Computed values

| formula | case | functional | remark | Hill bulk modulus [GPa] | Hill shear modulus [GPa] |
|---|---|---|---|---|---|
| La,Ce-codoped polar orthorhombic (Pca2_1) HfO$_{2}$ with La on 12.5% and Ce on 6.25% of the cation sites and compensating vacancies on 3.12% of the O sites | zero stress, one Hf$_{26}$La$_{4}$Ce$_{2}$O$_{62}$ special quasirandom structure (SQS) | DFT (PBEsol) | not checked against measurements; the polar phase is strongly distorted | 200 | 86 |
| polar orthorhombic (Pca21) ZrO2 with In on 6.25% of the cation sites and Nb on 6.25% of the cation sites | stress-free, one quasi-random Zr28In2Nb2O64 cell | DFT-LDA | not checked against measurements | 217 | 106 |
| monoclinic P21/c HfO$_{2}$ with 12.5% cation-site Eu doping and 3.12% of O sites vacant for charge compensation | zero stress, one Hf$_{28}$Eu$_{4}$O$_{62}$ special quasirandom structure (SQS) | r2SCAN+rVV10 | not checked against measurements | 188 | 91 |
| tetragonal (P42/nmc) ZrO$_{2}$ co-doped with 12.5 at.% Gd and 12.5 at.% Ta (cation basis) | zero stress, one Zr$_{24}$Gd$_{4}$Ta$_{4}$O$_{64}$ special quasirandom structure (SQS) | r2SCAN+rVV10 | not checked against measurements | 197 | 63 |
| tetragonal (P42/nmc) Hf0.5Zr0.5O2 with Ga on 12.5% of the cation sites and compensating vacancies on 3.12% of the O sites | stress-free, one quasi-random Hf14Zr14Ga4O62 cell | r2SCAN+rVV10 | not checked against measurements; the tetragonal cell is distorted, and is tetragonal only on average | 214 | 84 |
| tetragonal (P42/nmc) HfO$_{2}$ co-doped with 3.12 at.% Ba and 6.25 at.% Nb (cation basis) | zero stress, one Hf$_{29}$Nb$_{2}$BaO$_{64}$ special quasirandom structure (SQS) | r2SCAN+rVV10 | not checked against measurements; the tetragonal cell is distorted, and is tetragonal only on average | 227 | 73 |
| ZrO$_{2}$:(Y,F) in the polar Pca2₁ phase, 6.25% cation-site Y and 3.12% anion-site F | zero stress, one Zr$_{30}$Y$_{2}$O$_{62}$F$_{2}$ special quasirandom structure (SQS) | DFT (PBEsol) | not checked against measurements | 202 | 99 |
| monoclinic ZrO$_{2}$, space group P21/c, with Mg on 3.12% and Mo on 3.12% of cation sites | zero stress, one Zr$_{30}$MgMoO$_{64}$ special quasirandom structure (SQS) | r2SCAN+rVV10 | not checked against measurements | 161 | 89 |